Computed values

According to HSE06 hybrid DFT, Mg₂CdSeS₂ (Cmc2₁) has a calculated band gap of 3.44 eV.